- cubic boron nitride, (Vac_N–Mg_B) defect complex, charge 0, atom: Mg with 3 N at 1.91 Å and 3 B at 2.36 Å, part of the defect: DFT (r2SCAN) (remark: the vacancy's electrons may be shared out unevenly) QTAIM atomic charge of Mg in the ground state 1.56 e
- an O vacancy near the interface of SiO2 on Si0.75Ge0.25(001) strained to Si, 0.9 Å into the Si0.75Ge0.25 from interface 1, total charge 0, reaction: among the atoms of Si-Si + NH3, a step that breaks N-H and forms Si-H: hybrid DFT (HSE06) (remark: one path at one site in one model; a more direct path may be much lower; not checked against measurements) activation energy of the forward reaction 0.49 eV, activation energy of the reverse reaction 0.83 eV
- LiF in Fm-3m, in tension along [110], other stresses relaxed: DFT (r2SCAN) volumetric strain at a tensile strain of 1% 0.6 %, volumetric strain at a tensile strain of 2.5% 1.5 %, volumetric strain at a tensile strain of 5% 3.0 %, volumetric strain at a tensile strain of 7.5% 4.6 %, volumetric strain at a tensile strain of 10% 6.3 %, volumetric strain at a tensile strain of 12.5% 8.2 %
- the aqueous cleavage of the Si-N bond of Si(NH2)(OH)2-NH2 (a cluster model of silicon nitride) by acid hydrolysis with H3O⁺, 3 further explicit waters, etchant at 1 mol/L, a second alternative to the lowest path found, associative path: ωB97M-V/SMD//B3LYP-D4 (remark: this method missed its lab check; ωB97M-V's Si-N barriers are far below those from measured etch rates) overall free-energy barrier ΔG‡ (25 °C, largest climb from the reactants or any earlier minimum) 29.2 kJ/mol